| Formula | Space group | Method | Result |
|---|---|---|---|
| CaLaIn2 | I4/mmm, no. 139 | r2SCAN meta-GGA | n(La 5d) per atom summed over filled states 2.3; centroid of the occupied La 5d PDOS (EF = 0) -1.69 eV; n(La 4f) per atom summed over filled states 0.1; centroid of the occupied La 4f PDOS (EF = 0) -0.92 eV; n(In 5s) per atom summed over filled states 1.2; centroid of the occupied In 5s PDOS (EF = 0) -5.37 eV |
| BaBi2As2 | R-3m | r2SCAN+rVV10 | n(Ba 5p) per atom summed over filled states 6.0; centroid of the occupied Ba 5p PDOS (EF = 0) -14.13 eV; n(Bi 6s) per atom summed over filled states 1.9; centroid of the occupied Bi 6s PDOS (EF = 0) -11.23 eV; n(Bi 6p) per atom summed over filled states 2.9; centroid of the occupied Bi 6p PDOS (EF = 0) -3.40 eV |
| KLi3Mn4F12 | Im-3 | r2SCAN+U | n(K 3p) per atom summed over filled states 6.0; barycentre of the filled part of the K 3p band referenced to the valence band edge Ev -12.19 eV; n(Mn 3d) per atom summed over filled states 5.1; barycentre of the filled part of the Mn 3d band referenced to the valence band edge Ev -1.56 eV; n(F 2p) per atom summed over filled states 5.8; barycentre of the filled part of the F 2p band referenced to the valence band edge Ev -4.16 eV |
| C6H9ClINO | P21/c, no. 14 | r2SCAN+rVV10 | n(C 2p) per atom summed over filled states 2.8; barycentre of the filled part of the C 2p band referenced to the valence band edge Ev -4.63 eV; n(H 1s) per atom summed over filled states 0.5; barycentre of the filled part of the H 1s band referenced to the valence band edge Ev -6.54 eV; n(O 2p) per atom summed over filled states 5.0; barycentre of the filled part of the O 2p band referenced to the valence band edge Ev -4.38 eV |
| ThOI | R-3m, no. 166 | r2SCAN+rVV10 | n(I 5p) per atom summed over filled states 5.2; barycentre of the filled part of the I 5p band referenced to the valence band edge Ev -4.19 eV |
| lanthanum dicyanamide (LaC6N9) | Cmcm, no. 63 | r2SCAN meta-GGA | n(La 5d) per atom summed over filled states 1.2; barycentre of the filled part of the La 5d band referenced to the valence band edge Ev -4.00 eV; n(La 4f) per atom summed over filled states 0.2; barycentre of the filled part of the La 4f band referenced to the valence band edge Ev -2.89 eV; n(C 2p) per atom summed over filled states 2.1; barycentre of the filled part of the C 2p band referenced to the valence band edge Ev -4.48 eV |
| RbTl(BH4)2 | R-3m, no. 166 | r2SCAN meta-GGA | n(B 2p) per atom summed over filled states 2.8; barycentre of the filled part of the B 2p band referenced to the valence band edge Ev -1.30 eV; n(H 1s) per atom summed over filled states 1.0; barycentre of the filled part of the H 1s band referenced to the valence band edge Ev -2.53 eV |
| YHfAs2 | R-3m | r2SCAN meta-GGA | n(Y 4d) per atom summed over filled states 2.1; n(Hf 5d) per atom summed over filled states 2.9; n(As 4s) per atom summed over filled states 1.5; centroid of the occupied As 4s PDOS (EF = 0) -11.73 eV; n(As 4p) per atom summed over filled states 3.9; centroid of the occupied As 4p PDOS (EF = 0) -3.72 eV |
| TlBa2Ca3Cu4O11 | Pmm2, no. 25 | r2SCAN meta-GGA | n(Cu 3d) per atom summed over filled states 9.2; centroid of the occupied Cu 3d PDOS (EF = 0) -2.81 eV; n(O 2p) per atom summed over filled states 5.2; centroid of the occupied O 2p PDOS (EF = 0) -2.46 eV |
| HoCuP2 | P4/nmm, no. 129 | r2SCAN meta-GGA | n(Ho 5d) per atom summed over filled states 2.3; n(Cu 3d) per atom summed over filled states 9.7; centroid of the occupied Cu 3d PDOS (EF = 0) -3.38 eV; n(P 3p) per atom summed over filled states 3.7; centroid of the occupied P 3p PDOS (EF = 0) -3.52 eV |
| Zr2Mo3Ge4 | P21/c, no. 14 | r2SCAN meta-GGA | n(Ge 4p) per atom summed over filled states 2.8; centroid of the occupied Ge 4p PDOS (EF = 0) -4.07 eV |
| Fe6CoPt12 | R-3, no. 148 | r2SCAN meta-GGA | n(Fe 3d) per atom summed over filled states 6.5; centroid of the occupied Fe 3d PDOS (EF = 0) -3.70 eV; n(Co 3d) per atom summed over filled states 7.6; centroid of the occupied Co 3d PDOS (EF = 0) -2.54 eV; n(Pt 5d) per atom summed over filled states 9.0; centroid of the occupied Pt 5d PDOS (EF = 0) -3.67 eV |
| Bi6MgNb3O18 | P1 | r2SCAN meta-GGA | n(Bi 6s) per atom summed over filled states 1.7; barycentre of the filled part of the Bi 6s band referenced to the valence band edge Ev -8.03 eV; n(Bi 6p) per atom summed over filled states 1.3; barycentre of the filled part of the Bi 6p band referenced to the valence band edge Ev -3.50 eV; n(Nb 4d) per atom summed over filled states 2.5; barycentre of the filled part of the Nb 4d band referenced to the valence band edge Ev -3.99 eV |
| TlAgYCl5 | C2/c | r2SCAN+rVV10 | n(Cl 3p) per atom summed over filled states 5.5; barycentre of the filled part of the Cl 3p band referenced to the valence band edge Ev -2.30 eV |
| NdNi4B | P6/mmm, no. 191 | r2SCAN meta-GGA | n(Nd 5d) per atom summed over filled states 2.4; centroid of the occupied Nd 5d PDOS (EF = 0) -3.01 eV; n(Ni 3d) per atom summed over filled states 8.8; centroid of the occupied Ni 3d PDOS (EF = 0) -2.10 eV; n(B 2p) per atom summed over filled states 2.6; centroid of the occupied B 2p PDOS (EF = 0) -4.35 eV |
| CaY2ScS4 | P2/m, no. 10 | r2SCAN meta-GGA | n(Y 4d) per atom summed over filled states 2.2; n(Sc 3d) per atom summed over filled states 1.9; centroid of the occupied Sc 3d PDOS (EF = 0) -3.25 eV; n(S 3p) per atom summed over filled states 4.9; centroid of the occupied S 3p PDOS (EF = 0) -5.35 eV |
| Cu6PS5Br | R3c, no. 161 | r2SCAN meta-GGA | n(Cu 3d) per atom summed over filled states 9.8; barycentre of the filled part of the Cu 3d band referenced to the valence band edge Ev -1.96 eV; n(P 3p) per atom summed over filled states 2.9; n(S 3p) per atom summed over filled states 4.7; barycentre of the filled part of the S 3p band referenced to the valence band edge Ev -4.80 eV; n(Br 4p) per atom summed over filled states 5.6 |
| Sr2MgPd2 | C2/m, no. 12 | r2SCAN meta-GGA | n(Pd 4d) per atom summed over filled states 9.7; centroid of the occupied Pd 4d PDOS (EF = 0) -2.77 eV |
| CsPd(SO4)2 | P-1 | r2SCAN meta-GGA | n(O 2p) per atom summed over filled states 4.8; barycentre of the filled part of the O 2p band referenced to the valence band edge Ev -3.23 eV |
| Sr2IrSi2 | C2/m, no. 12 | r2SCAN meta-GGA | n(Ir 5d) per atom summed over filled states 8.2; centroid of the occupied Ir 5d PDOS (EF = 0) -3.13 eV; n(Si 3p) per atom summed over filled states 3.3; centroid of the occupied Si 3p PDOS (EF = 0) -2.59 eV |
| BaGeP | Pmma, no. 51 | r2SCAN+rVV10 | n(Ba 5p) per atom summed over filled states 6.0; centroid of the occupied Ba 5p PDOS (EF = 0) -13.30 eV; n(Ge 4s) per atom summed over filled states 1.5; centroid of the occupied Ge 4s PDOS (EF = 0) -8.36 eV; n(Ge 4p) per atom summed over filled states 2.8; n(P 3p) per atom summed over filled states 4.2 |
| Rb3ScTa2O8 | P-3m1, no. 164 | r2SCAN meta-GGA | n(O 2p) per atom summed over filled states 5.0; barycentre of the filled part of the O 2p band referenced to the valence band edge Ev -1.62 eV |
| BaCuCl3 | P21/c, no. 14 | r2SCAN+rVV10 | n(Ba 5p) per atom summed over filled states 6.0; barycentre of the filled part of the Ba 5p band referenced to the valence band edge Ev -12.47 eV; n(Cu 3d) per atom summed over filled states 9.8; barycentre of the filled part of the Cu 3d band referenced to the valence band edge Ev -0.91 eV; n(Cl 3p) per atom summed over filled states 5.7; barycentre of the filled part of the Cl 3p band referenced to the valence band edge Ev -3.54 eV |
| Sc12Cu6Sn | Im-3, no. 204 | r2SCAN meta-GGA | n(Sn 5p) per atom summed over filled states 3.7; centroid of the occupied Sn 5p PDOS (EF = 0) -2.81 eV |
| C18H28CuF2N4O6 | P-1, no. 2 | r2SCAN+rVV10 | n(C 2p) per atom summed over filled states 2.6; barycentre of the filled part of the C 2p band referenced to the valence band edge Ev -6.01 eV; n(O 2p) per atom summed over filled states 4.8; barycentre of the filled part of the O 2p band referenced to the valence band edge Ev -4.25 eV; n(F 2p) per atom summed over filled states 5.0; barycentre of the filled part of the F 2p band referenced to the valence band edge Ev -7.07 eV |
| Y6RuSn2 | P-62m, no. 189 | r2SCAN meta-GGA | n(Sn 5p) per atom summed over filled states 3.3; centroid of the occupied Sn 5p PDOS (EF = 0) -2.01 eV |
| Cu2Sb | P4/nmm | r2SCAN meta-GGA | n(Cu 3d) per atom summed over filled states 9.8; centroid of the occupied Cu 3d PDOS (EF = 0) -3.38 eV; n(Sb 5s) per atom summed over filled states 1.8; centroid of the occupied Sb 5s PDOS (EF = 0) -9.69 eV; n(Sb 5p) per atom summed over filled states 3.8; centroid of the occupied Sb 5p PDOS (EF = 0) -3.83 eV |
| Fe4SnAs12 | Im-3 | r2SCAN meta-GGA | n(Fe 3d) per atom summed over filled states 6.9; centroid of the occupied Fe 3d PDOS (EF = 0) -1.92 eV; n(Sn 5s) per atom summed over filled states 1.8; centroid of the occupied Sn 5s PDOS (EF = 0) -6.32 eV; n(Sn 5p) per atom summed over filled states 1.8; n(As 4s) per atom summed over filled states 1.7 |
| La9In5S21 | R3 | r2SCAN meta-GGA | n(La 5d) per atom summed over filled states 1.7; n(La 4f) per atom summed over filled states 0.2; barycentre of the filled part of the La 4f band referenced to the valence band edge Ev -1.34 eV; n(In 5s) per atom summed over filled states 0.9; barycentre of the filled part of the In 5s band referenced to the valence band edge Ev -6.25 eV; n(In 5p) per atom summed over filled states 1.6 |
| BaSr5Ag6 | Cmmm | r2SCAN meta-GGA | n(Ba 5p) per atom summed over filled states 6.0; centroid of the occupied Ba 5p PDOS (EF = 0) -14.20 eV; n(Ag 4d) per atom summed over filled states 9.9; centroid of the occupied Ag 4d PDOS (EF = 0) -4.92 eV |
| Cs2RuTe3O12 | R-3m, no. 166 | r2SCAN meta-GGA | n(Te 5p) per atom summed over filled states 1.2; barycentre of the filled part of the Te 5p band referenced to the valence band edge Ev -7.16 eV; n(O 2p) per atom summed over filled states 4.9; barycentre of the filled part of the O 2p band referenced to the valence band edge Ev -3.87 eV |
| BaMg2PdGa | P4/mmm, no. 123 | r2SCAN meta-GGA | n(Ga 4p) per atom summed over filled states 2.9; centroid of the occupied Ga 4p PDOS (EF = 0) -2.07 eV |